DFT results

trigonal As3 In6 P2 Sb1 in P3m1, trigonal, neutral Va(In) center (site 2 of 6), 36-atom supercell, elemental reference states by DFT-HSE06 (remark: doubtful: it includes the strain energy of another functional's geometry) → formation energy 2.1 eV
α-Li2IrO3 in C2/m by SevenNet-l3i5 (machine-learned potential) → volume 9 Å³/atom
orthorhombic Cs1 P1 S3 in Immm, orthorhombic by MS2 → formation energy -0.8 eV/atom
monoclinic Ca1 O4 Te1 in P2/c, monoclinic by RS-DDH → calculated widest gap near the Fermi level 4.776 eV, calculated gap between filled and empty levels 4.776 eV
monoclinic At4 Ta1 in C2/m, monoclinic, S(At) center (site 3 of 3), 1 of 24 replaced by r²SCAN+D3(BJ) → lattice constant a 13.78 Å, lattice constant b 7.757 Å, lattice constant c 9.671 Å, mean distance from the doped site to its nearest neighbour 2.165 Å, change in volume per atom -0.984 %
monoclinic Cu2SiS3 in Cc, (010) surface, 5.5 Å film by DFT-HSE06 (remark: doubtful: it includes the strain energy of another functional's geometry) → surface energy 0.4 J/m2
cubic Al1 Ga1 Pd1 Ru1 in F-43m, cubic, Zn(Ga) center, 1 of 8 replaced by DFT-r2SCAN → substitution energy -0.1 eV
tetragonal La1 N1 Rh1 Si1 in P4/nmm, tetragonal, neutral Si(Rh) center, 32-atom simulation cell by DFT-r2SCAN → density of states within about 0.4 eV of the Fermi level 0.334 states/eV per atom
monoclinic N4 Ti3 V2 in C2/m, monoclinic by PET-OMAD-S (machine-learned potential) → volume 10 Å³/atom
NbW5Mo2 in C2/m, neutral H interstitial, 24-atom cell by DFT-HSE06 → density of states within about 0.4 eV of the Fermi level 0.347 states/eV per atom
orthorhombic O3 Sc1 Y1 in Pnma, orthorhombic, Fe(Sc) center, with 25% iron by PBEsol+DMFT → largest lasting moment of a d shell in the paramagnet 4.695 μB, largest instantaneous moment of a d shell 4.724 μB
(110)-oriented tetragonal Al4 Co1 Cu3 surface in P4/mmm, tetragonal, 4.1-Å-thick slab by WC (remark: doubtful: it includes the strain energy of another functional's geometry) → surface energy 1.6 J/m2
(101)-oriented tetragonal Al1 Au1 S2 surface in P42/m, tetragonal, 8.3-Å-thick slab by DFT-PBEsol → surface energy 0.4 J/m2
Sc3SiC in Pm-3m, Sn substituting for Si, 1 in 8 by r²SCAN+rVV10 → density of states within about 0.4 eV of the Fermi level 0.416 states/eV per atom
(101)-oriented tetragonal Cu1 Ga4 Y5 surface in P4/mmm, tetragonal, 6.8-Å-thick slab by r²SCAN+SOC → calculated band gap 0.0 eV
monoclinic La1 Ni1 Pt2 in C2/m, monoclinic, Zr(La) center (20-fold site), 1 of 9 replaced by SOGGA → density of states within about 0.4 eV of the Fermi level 0.773 states/eV per atom, net spin moment of the cell 0.019 μB, largest spin moment on one atom 0.002 μB
hexagonal Fe6 P4 Zr1 in P-6m2, hexagonal, neutral Fe(P) center (9-fold site), 33-atom simulation cell by DFT-r2SCAN → density of states within about 0.4 eV of the Fermi level 0.621 states/eV per atom
trigonal Pd7 Rh2 in P-31m, trigonal by DFT-r2SCAN → lattice constant a 4.753 Å, lattice constant c 6.731 Å, density 11.99 g/cm³, mean distance to the nearest neighbour 2.734 Å, shortest distance between two atoms 2.734 Å
L12 Ni3Ge by DFT-r2SCAN → volume 11 Å³/atom
(100)-oriented tetragonal Al4 Ca1 surface in I4/mmm, tetragonal, 8.6-Å-thick slab by DFT-r2SCAN (remark: doubtful) → density of states within about 0.2 eV of the Fermi level 0.354 states/eV per atom
tetragonal Ag1 Cu5 Ni1 in I4mm, tetragonal by DFT-PBEsol → formation energy 0.1 eV/atom
Ti3FeIr2 in P4/mmm, (110) surface, 6.2 Å film by DFT-r2SCAN → net magnetic moment 0.3 μB/atom
ZrTi4 in I4/m, (100) surface, 13.1 Å film by DFT-PBEsol → density of states within about 0.2 eV of the Fermi level 1.453 states/eV per atom
(010)-oriented monoclinic Cu1 Ni3 Sn3 surface in Cm, monoclinic, 10.1-Å-thick slab by TM (remark: doubtful: it includes the strain energy of another functional's geometry) → surface energy 1.4 J/m2